Task: estimate the HSE06 with spin-orbit coupling result for AgBiC₂O₆ [R3m].
Answer: CBM spin splitting (HSE06) 0.000 meV, HSE06+SOC band gap 3.22 eV, single-axis spin fraction at the valence band edge in HSE06 51 %, HSE06 spin splitting at the valence band maximum 26 meV, linear-in-k spin-splitting parameter of the valence band edge from HSE06 0.11 eV Å and linear spin-splitting coefficient at the conduction band minimum (HSE06) 0.02 eV Å

Task: estimate the PBEsol, with the gap widened to HSE06's result for MoS2 [P63/mmc] (carriers: holes).
Answer: electronic dielectric constant with a scissor shift to the HSE06 band gap 11.5 and static dielectric constant ε_0 with a scissor correction to the HSE06 gap 11.7

Task: estimate the r²SCAN result for a W₃Ta₂Si₁₀(110) slab [I4/mmm].
Answer: surface energy γ 2.40 J/m²

Task: estimate the r2SCAN+U result for double perovskite Ti₂FeCaO₆.
Answer: volume 10.7 A^3/atom

Q: What does r²SCAN give for the (100) surface of thoreaulite (Ta₂SnO₆)?
A: The surface energy γ is 0.47 J/m².

Q: What does r²SCAN give for Cu₃LiS₈ [R-3]?
A: The E_form is -0.31 eV/atom.

Task: estimate the r²SCAN result for ZnCdO₂ [Pmn2₁].
Answer: E_form -1.39 eV/atom

Task: estimate the r2SCAN+rVV10 result for W₂Si₃As₃S₄ [P-6].
Answer: net magnetization 0.00 μ_B/atom